First-principles data

According to r2SCAN, a thin (001)-oriented layer of Pd5 V4 (approx. thickness 7 Å, Pt instead of the outermost Pd) (remark: doubtful: the cell isn't fully relaxed) has a work function φ of 4.33 eV.
At the LDA level, Zn on the Ni site (next to 6 Co and 6 Ni) in Co3 Cu4 Ni3 (P3m1, no. 156) (16.7% Zn doping) shows a mean density of states in a window of roughly ±0.4 eV centred on EF of 0.901 states/eV per atom, a spin polarisation of the electronic states near the Fermi level of -38.71 %, a total spin moment ms of the cell of 10.64 Bohr magnetons and a maximum local spin moment of 1.600 Bohr magnetons.
At the PBEsol level, a neutral H interstitial in Ca6RuO8 (I4/mmm) (30-atom cell) (remark: doubtful: the average over energy may be far from the value at the Fermi level itself, and can even change the other way) shows a mean density of states in a window of roughly ±0.4 eV centred on EF of 0.256 states/eV per atom and a spin polarisation of the electronic states near the Fermi level of -80.51 %.
According to PBEsol, Ba1 F8 Fe2 (C2, no. 5) has a cell length a of 13.77 Å, a unit cell dimension b of 4.673 Å and a unit-cell edge length c of 4.746 Å.